Simulation summary

tetragonal LaInBi2 (P4/mmm, No. 123) by r²SCAN+rVV10 => magnitude of e²qQ/h at the In site 128 MHz, position of the highest-frequency peak in the indium NQR spectrum 21.3 MHz, Vzz(Bi) 70.0 ×10²¹ V/m², asymmetry parameter of the electric field gradient at Bi 0.00, magnitude of e²qQ/h at the Bi site 714 MHz, position of the highest-frequency peak in the bismuth NQR spectrum 119 MHz
orthorhombic HfVFe (Imma, No. 74) by r2SCAN => magnitude of e²qQ/h at the V site 1.45 MHz, position of the highest-frequency peak in the vanadium NQR spectrum 0.310 MHz, Vzz(Fe) -1.30 ×10²¹ V/m², asymmetry parameter of the electric field gradient at Fe 0.35
monoclinic Rb2Li2SnO4 (C2/m, No. 12) by r2SCAN => magnitude of e²qQ/h at the Li site 0.155 MHz, position of the highest-frequency peak in the lithium NQR spectrum 0.080 MHz, Vzz(Sn) 11.1 ×10²¹ V/m², asymmetry parameter of the electric field gradient at Sn 1
tetragonal Ca2PdPt3Ge4 (P-4m2, No. 115) by r2SCAN => magnitude of e²qQ/h at the Pd site 94.6 MHz, position of the highest-frequency peak in the palladium NQR spectrum 28.4 MHz
tetragonal Ir2CrGa (I4/mmm, No. 139) by r2SCAN => magnitude of e²qQ/h at the Ga site 3.08 MHz, position of the highest-frequency peak in the gallium NQR spectrum 1.54 MHz
hexagonal AlCm3TiS7 (P63, No. 173) by r2SCAN => magnitude of e²qQ/h at the Ti site 14.3 MHz, position of the highest-frequency peak in the titanium NQR spectrum 2.96 MHz
tetragonal Sc2ZrTiO (P4/mmm, No. 123) by r2SCAN => magnitude of e²qQ/h at the Zr site 9.18 MHz, position of the highest-frequency peak in the zirconium NQR spectrum 2.75 MHz, Vzz(Ti) -0.33 ×10²¹ V/m², asymmetry parameter of the electric field gradient at Ti 0.00, magnitude of e²qQ/h at the Ti site 1.97 MHz, position of the highest-frequency peak in the titanium NQR spectrum 0.421 MHz
orthorhombic BaCuInSn2 (Imm2, No. 44) by r2SCAN => magnitude of e²qQ/h at the Cu site 2.70 MHz, position of the highest-frequency peak in the copper NQR spectrum 1.55 MHz, Vzz(In) 9.06 ×10²¹ V/m², asymmetry parameter of the electric field gradient at In 0.58, magnitude of e²qQ/h at the In site 169 MHz, position of the highest-frequency peak in the indium NQR spectrum 27.4 MHz
BaSrBiInO6 (P42/nnm) by r2SCAN => magnitude of e²qQ/h at the Bi site 10.9 MHz, position of the highest-frequency peak in the bismuth NQR spectrum 1.72 MHz, Vzz(In) 1.17 ×10²¹ V/m², asymmetry parameter of the electric field gradient at In 0.96, magnitude of e²qQ/h at the In site 21.9 MHz, position of the highest-frequency peak in the indium NQR spectrum 3.36 MHz
Th(HPO3)2 (P-3m1) by r²SCAN+rVV10 => magnitude of e²qQ/h at the O site 5.09 MHz, position of the highest-frequency peak in the oxygen NQR spectrum 1.52 MHz
Sc3Ru3SiAs2 (P-62m) by r2SCAN => magnitude of e²qQ/h at the As site 70.0 MHz, position of the highest-frequency peak in the arsenic NQR spectrum 35.0 MHz
monoclinic V(BF4)2 (C2/c, No. 15) by r²SCAN+U => magnitude of e²qQ/h at the B site 0.755 MHz, position of the highest-frequency peak in the boron NQR spectrum 0.382 MHz
monoclinic Na3MnCr2S6 (C2/m, No. 12) by r2SCAN => magnitude of e²qQ/h at the Cr site 5.03 MHz, position of the highest-frequency peak in the chromium NQR spectrum 2.64 MHz
orthorhombic TiCu2Zn4 (Cmmm, No. 65) by r2SCAN => magnitude of e²qQ/h at the Cu site 12.5 MHz, position of the highest-frequency peak in the copper NQR spectrum 6.53 MHz
orthorhombic LaPdGa2 (Cmmm, No. 65) by r2SCAN => magnitude of e²qQ/h at the Pd site 92.0 MHz, position of the highest-frequency peak in the palladium NQR spectrum 27.5 MHz
tetragonal CaNiSb (I41md, No. 109) by r2SCAN => magnitude of e²qQ/h at the Ni site 5.83 MHz, position of the highest-frequency peak in the nickel NQR spectrum 2.97 MHz, Vzz(Sb) 6.50 ×10²¹ V/m², asymmetry parameter of the electric field gradient at Sb 0.03, magnitude of e²qQ/h at the Sb site 85.4 MHz, position of the highest-frequency peak in the antimony NQR spectrum 25.6 MHz
rhombohedral Rb3Ce3ThSe8 (R-3m, No. 166) by r²SCAN+rVV10 => magnitude of e²qQ/h at the Th site 944 MHz, position of the highest-frequency peak in the thorium NQR spectrum 283 MHz
trigonal Ca6N3HCl2 (P-3m1, No. 164) by r2SCAN => magnitude of e²qQ/h at the Cl site 5.77 MHz, position of the highest-frequency peak in the chlorine NQR spectrum 2.89 MHz
orthorhombic Cr2MnZnN (Amm2, No. 38) by r2SCAN => magnitude of e²qQ/h at the Mn site 53.9 MHz, position of the highest-frequency peak in the manganese NQR spectrum 16.0 MHz, Vzz(Zn) 1.03 ×10²¹ V/m², asymmetry parameter of the electric field gradient at Zn 0.72, magnitude of e²qQ/h at the Zn site 3.03 MHz, position of the highest-frequency peak in the zinc NQR spectrum 0.840 MHz
KCu2CrCl8 (P-1) by r²SCAN+U+rVV10 => magnitude of e²qQ/h at the Cu site 84.0 MHz, position of the highest-frequency peak in the copper NQR spectrum 42.0 MHz, Vzz(Cr) -0.39 ×10²¹ V/m², asymmetry parameter of the electric field gradient at Cr 0.62, magnitude of e²qQ/h at the Cr site 1.40 MHz, position of the highest-frequency peak in the chromium NQR spectrum 0.744 MHz
monoclinic Y6Sb2Te3S (C2/m, No. 12) by r²SCAN+rVV10 => magnitude of e²qQ/h at the S site 3.00 MHz, position of the highest-frequency peak in the sulfur NQR spectrum 1.57 MHz
orthorhombic Cs2Na2ZrTe4 (C222, No. 21) by r²SCAN+rVV10 => magnitude of e²qQ/h at the Zr site 7.61 MHz, position of the highest-frequency peak in the zirconium NQR spectrum 2.28 MHz, Vzz(Te) -2.96 ×10²¹ V/m², asymmetry parameter of the electric field gradient at Te 0.87
trigonal LiInThCl6 (P-31c, No. 163) by r²SCAN+rVV10 => magnitude of e²qQ/h at the In site 9.30 MHz, position of the highest-frequency peak in the indium NQR spectrum 1.55 MHz, Vzz(Th) 3.89 ×10²¹ V/m², asymmetry parameter of the electric field gradient at Th 0.00, magnitude of e²qQ/h at the Th site 293 MHz, position of the highest-frequency peak in the thorium NQR spectrum 87.8 MHz
monoclinic Ba2SrRe2N6 (C2/m, No. 12) by r2SCAN => magnitude of e²qQ/h at the Sr site 50.1 MHz, position of the highest-frequency peak in the strontium NQR spectrum 8.34 MHz, Vzz(Re) 42.3 ×10²¹ V/m², asymmetry parameter of the electric field gradient at Re 0.39, magnitude of e²qQ/h at the Re site 1985 MHz, position of the highest-frequency peak in the rhenium NQR spectrum 579 MHz
orthorhombic Ge2ON2 (Cmc21, No. 36) by r2SCAN => magnitude of e²qQ/h at the O site 7.49 MHz, position of the highest-frequency peak in the oxygen NQR spectrum 2.19 MHz, Vzz(N) -7.83 ×10²¹ V/m², asymmetry parameter of the electric field gradient at N 0.05, magnitude of e²qQ/h at the N site 3.87 MHz, position of the highest-frequency peak in the nitrogen NQR spectrum 2.95 MHz
monoclinic C8H16N2O6S (C2/c, No. 15) by r²SCAN+rVV10 => magnitude of e²qQ/h at the S site 26.3 MHz, position of the highest-frequency peak in the sulfur NQR spectrum 13.7 MHz
tetragonal MgZrPd6 (P4/mmm, No. 123) by r2SCAN => magnitude of e²qQ/h at the Zr site 2.58 MHz, position of the highest-frequency peak in the zirconium NQR spectrum 0.775 MHz
Sc3GaO (Cmcm) by r2SCAN => magnitude of e²qQ/h at the O site 0.773 MHz, position of the highest-frequency peak in the oxygen NQR spectrum 0.231 MHz
TaNbGaC (P-6m2) by r2SCAN => magnitude of e²qQ/h at the Nb site 26.7 MHz, position of the highest-frequency peak in the niobium NQR spectrum 4.46 MHz, Vzz(C) 0.14 ×10²¹ V/m², asymmetry parameter of the electric field gradient at C 0.00
rhombohedral NiCr3S6 (R-3, No. 148) by r2SCAN => magnitude of e²qQ/h at the S site 6.19 MHz, position of the highest-frequency peak in the sulfur NQR spectrum 3.13 MHz
rhombohedral K2SrGeCl6 (R3, No. 146) by r²SCAN+rVV10 => magnitude of e²qQ/h at the Ge site 0.999 MHz, position of the highest-frequency peak in the germanium NQR spectrum 0.166 MHz
tetragonal Nb2RuAu (P4/mmm, No. 123) by r2SCAN => magnitude of e²qQ/h at the Ru site 84.0 MHz, position of the highest-frequency peak in the ruthenium NQR spectrum 25.2 MHz